Simulation summary

K2YBiTe4 in #10 by r2SCAN meta-GGA -> volume 37 Å³/atom